First-principles data

r2SCAN meta-GGA run on InGaZnO4 (amorphous, low density, 4.75 g/cm³), O atom (bonded to 1 In, 1 Ga and 1 Zn at 1.85 to 2.13 Å), defect-free, quenched sample 6 (remark: such values missed their lab check; a learned potential made the glass; the sign means little, as η is near 1) finished: quadrupole coupling C_Q of ¹⁷O = 5.13 MHz, field-gradient asymmetry η = 0.98